First-principles data

germanium, F(i)-Al(Ge), at the measured lattice, charge 0, C1 but nearly Cs symmetry by HSE06 (remark: the cell may be too small) => defect bond length d_Al-F from a single-k-point calculation in the 64-site supercell 1.752 Å
amorphous Al2O3 with 7.2 F per nm², surface Al atom (bonded to F and 4 O, and to N of the adsorbate; 1.7 Å below the adsorbate-free surface's top heavy atom) beside intact adsorbed SiMe2(NMe2)2, coverage 0.90 per nm² by r2SCAN+rVV10 (remark: one small patch, and a learned potential made the glass; the surface is metastable, as it has a lower form) => Al–F bond length 1.82 Å, shortest Al–O bond length 1.83 Å, longest Al–O bond length 2.19 Å, aluminum–nitrogen bond distance to the adsorbate 2.10 Å